{"formula": "Li2PdAu", "sg": "I4/mmm", "xc": "r2SCAN", "resistivity ρ at 300 K [micro-ohm cm]": 3.7}